{"compound": "[Si(H3SiO4)2(OH)2](aq)", "system": "tetrahedral, singlet, ligand bound by 2 O, protonated at O ×6; ligand, in any protonation state: silicate", "method": "B3LYP-D4/C-PCM with 12 explicit outer waters", "average Si–O bond distance to the ligand [angstrom]": 1.632, "mean bond length ⟨Si–OH⟩ [angstrom]": 1.626, "number of hydrogen bonds donated to outer-sphere water molecules": 6, "count of accepted hydrogen bonds from outer-sphere water": 5}